Task: estimate the r2SCAN+U result for a (0001) slab of VHfBr6 in R3, no. 146.
Answer: surface energy per unit area 0.0 J m-2

Task: estimate the r2SCAN result for a (0001) slab of Sr3RhC3N3 in P63/m, no. 176.
Answer: surface energy per unit area 0.7 J m-2

Task: estimate the r2SCAN+rVV10 result for the (121) surface of YAlO3 in Pnma.
Answer: surface energy per unit area 1.9 J m-2

Task: estimate the r2SCAN+rVV10 result for a (01-1) slab of Cs2PSe5 in P-1, no. 2.
Answer: surface energy per unit area 0.2 J m-2